Simulation summary

crystal; space group; method; result
C10H13NO3; P-1, no. 2; r²SCAN+rVV10; V/N 8 Å3/atom
Cs2LiScSb2; Ibam, no. 72; r²SCAN+rVV10; "closest Sc–Sb contact distance 2.87 Å; closest Li–Sb contact distance 2.99 Å; closest Cs–Sb contact distance 3.82 Å"
BiGeTe3; P21/m; r²SCAN+rVV10; "reflectance at a wavelength of 450 nm 63 %; reflectance at a wavelength of 550 nm 60 %; reflectance at a wavelength of 633 nm 53 %; reflectance at a wavelength of 650 nm 51 %"
CoPt2; Cmcm; r²SCAN; "elastic tensor component C11 309 GPa; elastic tensor component C12 191 GPa; elastic tensor component C13 196 GPa; elastic tensor component C22 308 GPa; elastic tensor component C23 189 GPa; elastic tensor component C33 304 GPa"
Ca2Ir3Ge4; Cmce, no. 64; r²SCAN; "reflectance at a wavelength of 450 nm 44 %; reflectance at a wavelength of 550 nm 49 %; reflectance at a wavelength of 633 nm 50 %; reflectance at a wavelength of 650 nm 50 %"
TiW; P21/m; r²SCAN; "per-atom electron population of the occupied Ti(3d) states 2.9; normalized first moment of the occupied Ti 3d projected density of states about EF -1.30 eV; per-atom electron population of the occupied W(5d) states 5.1; normalized first moment of the occupied W 5d projected density of states about EF -2.16 eV"
AlI4; P-1, no. 2; r²SCAN+rVV10; calculated direct gap Eg,dir with spin-orbit coupling included 1.98 eV
Tl3Cr2UTe6; C2/m, no. 12; r²SCAN+rVV10; "resistivity–mean free path product along the worst axis 120 ×10⁻¹⁶ Ω m²; spin polarization P of the electric current 83 %"